GaV3O9 (space group P63/m), (10-12) surface by the study of adsorption in HSE06+D4 (starting from r2SCAN's structures) -> E$_{ads}$ of H$_2$O (HSE06+D4) -0.94 eV
orthorhombic BAsO$_4$ (110) (space group C222$_1$) by the study of adsorption in HSE06+D4 (starting from r2SCAN's structures) -> E$_{ads}$ of H$_2$O (HSE06+D4) -0.84 eV, E$_{ads}$ of NH$_3$ (HSE06+D4) -1.54 eV, HSE06-D4 relative adsorption energy ΔΔE_ads(H$_2$O − NH$_3$) 0.70 eV
orthorhombic YRhWO$_6$ (310) (space group Pna2$_1$) by the study of adsorption in HSE06+D4 (starting from r2SCAN's structures) -> E$_{ads}$ of H$_2$O (HSE06+D4) -1.70 eV, E$_{ads}$ of NH$_3$ (HSE06+D4) -2.34 eV, HSE06-D4 relative adsorption energy ΔΔE_ads(H$_2$O − NH$_3$) 0.64 eV
AgS2O7 (space group C2/c), (110) surface by the study of adsorption in HSE06+D4 (starting from r2SCAN's structures) -> E$_{ads}$ of H$_2$O (HSE06+D4) -0.66 eV
monoclinic ordered Hf$_{0.5}$Ti$_{0.5}$O$_2$ (001) (space group C2/m) by the study of adsorption in HSE06+D4 (starting from r2SCAN's structures) -> E$_{ads}$ of H$_2$O (HSE06+D4) -0.78 eV, E$_{ads}$ of NH$_3$ (HSE06+D4) -1.09 eV, HSE06-D4 relative adsorption energy ΔΔE_ads(H$_2$O − NH$_3$) 0.31 eV
tetragonal Pb$_2$BeSi$_2$O$_7$ (001) (space group P$\bar{4}$2$_1$m) by the study of adsorption in HSE06+D4 (starting from r2SCAN's structures) -> E$_{ads}$ of H$_2$O (HSE06+D4) -0.63 eV
monoclinic Ni$_3$Rh$_2$O$_6$ (131) (space group C2/m) by the study of adsorption in HSE06+D4 (starting from r2SCAN's structures) -> E$_{ads}$ of H$_2$O (HSE06+D4) -0.99 eV, E$_{ads}$ of NH$_3$ (HSE06+D4) -1.59 eV, HSE06-D4 relative adsorption energy ΔΔE_ads(H$_2$O − NH$_3$) 0.59 eV
orthorhombic Cu$_2$WO$_4$ (100) (space group Cmc2$_1$) by the study of adsorption in HSE06+D4 (starting from r2SCAN's structures) -> E$_{ads}$ of H$_2$O (HSE06+D4) -0.77 eV
AgCuZnSiS4 (space group I-4), (110) surface, slab: large by the study of adsorption in HSE06+D4 (starting from r2SCAN's structures) -> E$_{ads}$ of H$_2$O (HSE06+D4) -1.15 eV
ramsdellite MnO$_2$ (100) (space group Pnma) by the study of adsorption in HSE06+D4 (starting from r2SCAN's structures) -> E$_{ads}$ of H$_2$O (HSE06+D4) -1.13 eV, E$_{ads}$ of NH$_3$ (HSE06+D4) -1.59 eV, HSE06-D4 relative adsorption energy ΔΔE_ads(H$_2$O − NH$_3$) 0.45 eV
rhombohedral Bi$_2$Se$_3$ (0001) (space group R$\bar{3}$m) by the study of adsorption in HSE06+D4 (starting from r2SCAN's structures) -> E$_{ads}$ of H$_2$O (HSE06+D4) -0.15 eV
triclinic Ba$_6$Mo$_5$O$_{20}$(AsO$_4$) (space group P$\bar{1}$), (001) slab by the study of adsorption in HSE06+D4 (starting from r2SCAN's structures) -> E$_{ads}$ of H$_2$O (HSE06+D4) -0.79 eV